trigonal PtZrHfTe6 (P3m1, No. 156), neutral Te vacancy (site 3 of 6), pure-element reservoirs, 36-atom supercell
functional: r2SCAN+D3(BJ)
energy of formation: 3.63 eV

tetragonal Al2RuMo5 (P-4m2, No. 115), neutral interstitial C, pure-element reservoirs, 32-atom supercell
functional: r2SCAN
remark: doubtful: a label or description may not fit the structure that was computed
energy of formation: 2.74 eV

trigonal Pt5S4Se3Te3 (P3m1, No. 156), neutral Te-on-S antisite (site 3 of 4), pure-element reservoirs, 45-atom supercell
functional: rVV10
energy of formation: -0.08 eV

tetragonal MnCrV4 (P4/mmm, No. 123), neutral Mn-on-vanadium antisite (next to 1 Cr, 4 Mn and 9 V), pure-element reservoirs, 24-atom supercell
functional: r2SCAN+rVV10
energy of formation: 0.38 eV

thiospinel MnSc2S4, neutral interstitial Li, pure-element reservoirs, 28-atom supercell
functional: MS0
remark: not the ground state; doubtful: it includes the strain energy of another functional's geometry
energy of formation: -0.08 eV

triclinic AlSr2GeAs (P-1, No. 2), neutral Sr vacancy (8-fold site), pure-element reservoirs, 30-atom supercell
functional: rev-vdW-DF2
remark: doubtful: it includes the strain energy of another functional's geometry
energy of formation: 3.42 eV

triclinic Sn3Ga3Nb10 (P1, No. 1), neutral interstitial H, pure-element reservoirs, 32-atom supercell
functional: HSE06
remark: doubtful: it includes the strain energy of another functional's geometry
energy of formation: -0.42 eV

hexagonal VNbTa4N6 (P-6, No. 174), neutral vanadium-on-Ta antisite (site 1 of 3), pure-element reservoirs, 36-atom supercell
functional: PBEsol
energy of formation: 0.35 eV

monoclinic Ge2Sb4SeTe7 (Pm, No. 6), neutral Se-on-Sb antisite (site 1 of 4), pure-element reservoirs, 28-atom supercell
functional: PET-OMAD-S (machine-learned potential)
remark: doubtful: it includes the strain energy of another functional's geometry
energy of formation: 0.92 eV

triclinic HfSeTe (P1, No. 1), neutral Hf vacancy (site 1 of 5), pure-element reservoirs, 30-atom supercell
functional: HSE06+D3(BJ)
remark: doubtful: it includes the strain energy of another functional's geometry
energy of formation: 5.83 eV

Co3Ga2Al (P4/mmm), neutral Co-on-Al antisite, 24-atom cell, from the pure elements
functional: HSE06
remark: doubtful: it includes the strain energy of another functional's geometry
energy of formation: -0.80 eV

tetragonal InPd2Hf (P4/mmm, No. 123), neutral Hf-on-In antisite, pure-element reservoirs, 32-atom supercell
functional: SevenNet-0 (machine-learned potential)
energy of formation: -0.06 eV

tetragonal Zn3Pd (I4/mmm, No. 139), neutral Zn vacancy (site 1 of 2), supercell of 36 atoms, under zinc-rich conditions
functional: MACE-MPA-0 (machine-learned potential)
energy of formation: 0.79 eV

orthorhombic NiPdHf3Si3 (Amm2, No. 38), neutral Si-on-Pd antisite, pure-element reservoirs, 48-atom supercell
functional: HSE06
remark: doubtful: it includes the strain energy of another functional's geometry
energy of formation: 1.62 eV

tetragonal Cu3TiS4 (I-42m, No. 121), neutral Cu vacancy (site 2 of 2), pure-element reservoirs, 32-atom supercell
functional: HSE06
remark: doubtful: it includes the strain energy of another functional's geometry
energy of formation: 2.00 eV

monoclinic AgKCsSb (P21/m, No. 11), neutral Ag-on-K antisite, pure-element reservoirs, 32-atom supercell
functional: LDA
remark: doubtful: it includes the strain energy of another functional's geometry
energy of formation: 1.72 eV